{"formula": "gas-phase reaction HfCp2Cl2 + SiH(OSiH3)3 → HfHCpCl2 + Si(OSiH3)3(cyclo[CHCHCHCHCH])", "case": "second reactant: a molecular model of a hydride; surface modeled: silica", "xc": "PW6B95-D3(BJ)//ωB97X-D3(BJ)", "remark": "not checked against measurements", "activation enthalpy at 298 K relative to the separated reactants on the singlet surface [kJ mol⁻¹]": 156.0}
{"formula": "gas-phase formation of Re(SiCl3)F5 and SiCl3F from ReF6 and Si2Cl6 by silylation", "xc": "r²SCAN-D4//ωB97X-D3(BJ)", "remark": "not checked against measurements; strong spin-orbit coupling is left out", "enthalpy barrier at 298 K with respect to the free reactants on the doublet potential energy surface [kJ mol⁻¹]": 218.9}
{"formula": "the gas-phase silylation Zr(N(CH3)2)4 + SiH4 → Zr(N(CH3)2)3(SiH3) + HN(CH3)2", "xc": "ωB97M-V//ωB97X-D3(BJ)", "remark": "not checked against measurements", "activation enthalpy at 298 K relative to the separated reactants on the singlet surface [kJ mol⁻¹]": 108.4}
{"formula": "gas-phase protolysis RhCp(CO)2 + PH3 → Rh(PH2)(CO)2 + CpH", "xc": "ωB97M-V//ωB97X-D3(BJ)", "remark": "this method missed its lab check on activation energies; the saddle lies below the separated products", "activation enthalpy at 298 K relative to the separated reactants on the singlet surface [kJ mol⁻¹]": 104.2}
{"formula": "abstraction RuCl2(CO)3(g) + CH3(g) → RuCl(CO)3(g) + CH3Cl(g)", "xc": "PW6B95-D3(BJ)//ωB97X-D3(BJ) (ωB97X-V for some structures)", "remark": "the same calculation in ωB97M-V missed its lab check on activation energies", "enthalpy barrier at 298 K with respect to the free reactants on the doublet potential energy surface [kJ mol⁻¹]": 9.1}
{"formula": "the gas-phase ligand exchange In(CH3)3 + GeH4 → InH(CH3)2 + GeH3CH3", "xc": "r²SCAN-D4//ωB97X-D3(BJ)", "remark": "not checked against measurements", "activation enthalpy at 298 K relative to the separated reactants on the singlet surface [kJ mol⁻¹]": 129.2}
{"formula": "gas-phase conversion of RhCl3 to RhBrCl2 via protonolysis by HBr with release of HCl", "xc": "CCSD(T)//ωB97X-D3(BJ)", "remark": "the same calculation in ωB97M-V missed its lab check on activation energies; a ground state's spin is unsure; its basis overbinds saddles with such heavy atoms, so the barrier is probably too low", "activation enthalpy at 298 K relative to the separated reactants on the singlet surface [kJ mol⁻¹]": -24.7}
{"formula": "gas-phase conversion of Nb(OH)F4 to Nb(OH)2F3 via protonolysis by H2O with release of HF", "xc": "CCSD(T)//ωB97X-D3(BJ)", "remark": "the same calculation in ωB97M-V missed its lab check on activation energies; the saddle lies below the separated products; its basis overbinds saddles with such heavy atoms, so the barrier is probably too low", "activation enthalpy at 298 K relative to the separated reactants on the singlet surface [kJ mol⁻¹]": 1.5}
{"formula": "abstraction reaction SiH(CH3)3 + Cl → Si(CH3)3 + HCl in the gas phase", "xc": "ωB97M-V//ωB97X-D3(BJ)", "remark": "this method missed its lab check on activation energies; the saddle lies below the separated products", "enthalpy barrier at 298 K with respect to the free reactants on the doublet potential energy surface [kJ mol⁻¹]": -56.8}
{"formula": "gas-phase addition Mo((CH3)3CN)2Cl2 + H2O → Mo((CH3)3CNH)((CH3)3CN)(OH)Cl2", "xc": "PW6B95-D3(BJ)//ωB97X-D3(BJ)", "remark": "not checked against measurements", "activation enthalpy at 298 K relative to the separated reactants on the singlet surface [kJ mol⁻¹]": 47.3}
{"formula": "gas-phase conversion of SiHF(CH3)2 to SiHF2CH3 via protonolysis by HF with release of CH4", "xc": "PBE0-D3(BJ)//ωB97X-D3(BJ)", "remark": "the same calculation in ωB97M-V missed its lab check on activation energies", "activation enthalpy at 298 K relative to the separated reactants on the singlet surface [kJ mol⁻¹]": 114.0}
{"formula": "vapor-phase protonolysis CpRh(η⁴-C4H6) + HCl → Rh(CH2CHCHCH2)Cl + CpH", "xc": "r²SCAN-D4//ωB97X-D3(BJ)", "remark": "the same calculation in ωB97M-V missed its lab check on activation energies; the saddle lies below the separated products; part of the path wasn't followed, so the barrier may be higher", "activation enthalpy at 298 K relative to the separated reactants on the singlet surface [kJ mol⁻¹]": 80.8}
{"formula": "gas-phase reaction Mo(MeCp)(CO)2(NO) + SiH(OSiH3)3 → MoH(CO)2(NO) + Si(OSiH3)3(cyclo[C(CH3)CHCHCHCH])", "case": "second reactant: a molecular model of a hydride; surface modeled: silica", "xc": "PW6B95-D3(BJ)//ωB97X-D3(BJ)", "remark": "not checked against measurements; the saddle lies below the separated products", "activation enthalpy at 298 K relative to the separated reactants on the singlet surface [kJ mol⁻¹]": 210.9}
{"formula": "the gas-phase abstraction TaH3Cp2 + CH3 → TaH2Cp2 + CH4", "xc": "r²SCAN-D4//ωB97X-D3(BJ)", "remark": "the same calculation in ωB97M-V missed its lab check on activation energies; strong spin-orbit coupling is left out", "enthalpy barrier at 298 K with respect to the free reactants on the doublet potential energy surface [kJ mol⁻¹]": 0.5}
{"formula": "gas-phase protolysis Ni(dmap)2 + CH3OH → Ni(CH3O)(dmap) + Hdmap", "case": "Hdmap: 1-dimethylamino-2-propanol, dmap: 1-dimethylamino-2-propoxide", "xc": "r²SCAN-D4//ωB97X-D3(BJ) (ωB97X-V for some structures)", "remark": "the same calculation in ωB97M-V missed its lab check on activation energies; the saddle lies below the separated products", "activation enthalpy ΔH‡ at 298 K for the triplet pathway from isolated reactants [kJ mol⁻¹]": -29.8}
{"formula": "abstraction SiCl(CH3)3(g) + OH(g) → SiCl(CH2)(CH3)2(g) + H2O(g)", "xc": "ωB97M-V//ωB97X-D3(BJ)", "remark": "this method missed its lab check on activation energies", "enthalpy barrier at 298 K with respect to the free reactants on the doublet potential energy surface [kJ mol⁻¹]": 0.1}